Simulation summary

Co8 Pt1 Rh1 in P4/m, no. 83
functional: DFT-PBEsol
magnetic moment: 1.44 μB per atom

As3 Bi1 Se6 in P2<sub>1</sub>/m, no. 11
functional: PET-MAD-S 1.6 (machine-learned potential)
volume: 27.4 Å³ per atom